Calculated properties

AgCa₅ (110) surface in P4/mmm, 5.3 Å slab
functional: r2SCAN
surface energy: 0.5 J m⁻²

Rh₂Sc₃ (0001) surface in P3̄m1, 16.6 Å slab
functional: r²SCAN+rVV10
remark: doubtful: it includes the strain energy of another functional's geometry
surface energy: 1.2 J m⁻²

CoAs₂O₆ (101̄1) surface in P3̄1m, 12.1 Å slab
functional: HSE06
remark: not the ground state
surface energy: 0.9 J m⁻²

La2Se3 in R-3c, (0001) surface, 6.5 Å film
functional: PET-OMat-S (machine-learned potential)
surface energy: 0.6 J m⁻²

Ga₃La₃Ge (010) surface in Imm2, 6.6 Å slab
functional: SevenNet-0 (machine-learned potential)
surface energy: 0.9 J m⁻²

Pd₃Ca₂ (110) surface in Cmce, 9.4 Å slab
functional: r²SCAN+rVV10
surface energy: 1.4 J m⁻²

AlMo₅Nb₆ (001) surface in Immm, 13.6 Å slab
functional: r²SCAN+SOC
remark: doubtful: it includes the strain energy of another functional's geometry
surface energy: 2.8 J m⁻²

Pb₅SSe₂Te₂ (001) surface in Immm, 11.0 Å slab
functional: vdW-DF2
remark: doubtful: it includes the strain energy of another functional's geometry
surface energy: 0.5 J m⁻²

Ga₃AuLa₃Ge₂ (101̄0) surface in P6̄2m, 18.9 Å slab
functional: N12
remark: doubtful: it includes the strain energy of another functional's geometry
surface energy: 1.0 J m⁻²

MoZnF₆ (112̄0) surface in R3̄, 5.2 Å slab
functional: PBEsol
surface energy: 0.5 J m⁻²

Zn₃MgSe₃Te (112̄0) surface in P3m1, 6.2 Å slab
functional: PBEsol
surface energy: 0.4 J m⁻²

TiRu2Si in Fm-3m, (110) surface, 6.3 Å film
functional: r2SCAN
surface energy: 2.7 J m⁻²

TiFeCoSn in F-43m, (110) surface, 4.2 Å film
functional: MACE-MPA-0 (machine-learned potential)
surface energy: 1.6 J m⁻²

strontium metasilicate (010) surface in Pna2₁, 16.9 Å slab
functional: HSE06
surface energy: 0.6 J m⁻²

FeNi5 in Pmmm, (110) surface, 6.0 Å film
functional: PBEsol
surface energy: 2.3 J m⁻²

TiZrN (100) surface in Pmn2₁, 7.9 Å slab
functional: MACE-MPA-0 (machine-learned potential)
surface energy: 2.1 J m⁻²